Compound	Symmetry	System	Theory	Remark	Result	experimental value
Ag2NiPd	Pmmm	-	r2SCAN	-	largest spin moment on one atom 0.827 μB	-
CoGaO4Zn	Imma	-	r2SCAN	-	largest spin moment on one atom 0.000 μB	-
G-phase Ge7Mg6Ni16	-	-	PBE	-	largest spin moment on one atom 0.000 μB	-
Ba2Co2CrF12	P-1	-	r2SCAN	-	largest spin moment on one atom 3.010 μB	-
gadolinium monoxide (GdO)	R3m	-	PBE	-	largest spin moment on one atom 6.766 μB	-
chromium nitride (CrN)	I4/mmm	(100) biaxial strain, ε = -2.4%	PBEsol	-	largest spin moment on one atom 1.999 μB; energy relative to the unstrained cell 17.11 meV/atom; mean in-plane stress, positive in tension -13.28 GPa	unstrained CrN (NaCl type): ordered moment 2.4 μB (for Cr, low temperature, neutron diffraction)
CoRb2Se2	Ibam	-	HSE03	not the ground state	largest spin moment on one atom 2.478 μB	-
CrVO4	Cmcm	on the lattice of CrPO4	LDA	-	largest spin moment on one atom 2.207 μB	unstrained CrVO4 (Cmcm): ordered moment 2.1 μB (for Cr, 4.2 K)